Calculated properties

[r2SCAN+rVV10] monoclinic Np2LiRb2Se6 (C2/m, No. 12): b-axis hole effective mass = 2.1 mₑ, hole effective mass along the a axis = 5.1 mₑ
[DFT (r2SCAN)] hexagonal NbUB4 (P6/mmm, No. 191): DOS(E_F) (with SOC) = 0.35 per eV per atom